Simulation summary

r2SCAN gives triclinic K₂H₄SnS₂O₁₀ [P-1] a volume of 12.9 Å³ per atom. PBEsol+DMFT predicts that VIn4 [Im-3m] has a largest lasting moment of a d shell in the paramagnet of 1.114 μB, a largest instantaneous moment of a d shell of 2.184 μB and a mass enhancement of the quasiparticles of 1.878. PBEsol predicts that NaAlSi [P4/nmm] (-2% biaxial strain in the (001) plane) has a calculated band gap of 0.00 eV. Measurements on unstrained NaAlSi (P4/nmm) find a band gap of 0 eV (a metal, no gap). HSE06 gives tetragonal CaAg₂Si₂ [I4/mmm] (-1.2% biaxial strain in the (100) plane) a density of states within about 0.2 eV of the Fermi level of 0.240 states/eV per atom, an energy relative to the unstrained cell of 3.112 meV/atom and a mean in-plane stress, positive in tension of -2.228 GPa. r2SCAN gives Y7In2Se3 [C2/m] (+3% biaxial strain in the (001) plane, other dimensions held) a calculated band gap of 0.00 eV. SCAN predicts that cubic Cs₂SiF₆ [Fm-3m] has a calculated band gap of 8.03 eV. LAK predicts that orthorhombic NaSbO₃ [Cmcm] (-2% uniaxial strain along [010]) has a hole mass (harmonic mean over directions) of 1.413 m_e. HSE06 gives NaBaTiBiO6 [F-43m] a calculated smallest direct gap of 2.377 eV. GLLB-SC gives monoclinic Cd₃Zn₃S₂Se₄ [Pm] (+1.6% biaxial strain in the (001) plane) a hole mass (harmonic mean over directions) of 0.328 m_e. OFR2 gives tetragonal InBAsSb [P4/mmm] a density of states within about 0.2 eV of the Fermi level of 0.486 states/eV per atom and a mean Fermi velocity of 9.522 10⁵ m/s. MACE-MPA-0 (machine-learned potential) predicts that orthorhombic Cd₃CaO₄ [Cmmm] has a shear modulus (Hill average) of 44.68 GPa, a Young's modulus (Hill average) of 118.5 GPa, a Poisson's ratio (Hill average) of 0.326, a longitudinal speed of sound in a polycrystal of 5.087 km/s, a transverse speed of sound in a polycrystal of 2.583 km/s and an elastic Debye temperature of 360.4 K. r2SCAN predicts that tetragonal CoIr₂Zn [P4mm] (remark: doubtful) has an elastic constant C44 of 157.6 GPa, an orbital moment of the most magnetic element of 0.058 μB, a Poisson's ratio (Hill average) of 0.281, a longitudinal speed of sound in a polycrystal of 4.787 km/s, a transverse speed of sound in a polycrystal of 2.641 km/s and an elastic Debye temperature of 370.8 K. LAK predicts that orthorhombic LiCN [Pnma] (+3.6% shear strain between [001] and [010]) has a calculated smallest direct gap of 6.149 eV. SevenNet-l3i5+D3(BJ) (machine-learned potential) predicts that trigonal ordered Ga₀.₆₂₅Al₀.₃₇₅Se₀.₆₂₅S₀.₃₇₅ [P3m1] has a formation energy of -0.66 eV per atom. MACE-MPA-0 (machine-learned potential) predicts that triclinic ordered Ag₂ZnSn₀.₅Si₀.₅O₄ [P1] (-1.6% biaxial strain in the (100) plane) has a volume of 14.4 Å³ per atom. r2SCAN gives Pb3SSe2 [P-3m1] (+0.75% biaxial strain in the (0001) plane) a lowest optical phonon at the zone centre (negative if imaginary) of 18.52 cm⁻¹.